According to r2SCAN, TiTaIr2 (space group Pm) has an average distance from the Ti site to its 9 nearest neighbors of 2.739 Å.